DFT results

According to DFT-HSE06, a ruthenium atom occupying a carbon lattice site in 3C-SiC (space group F-43m) has a most positive thermodynamically stable charge state of 2 e and a minimum stable charge state of 0.00 e.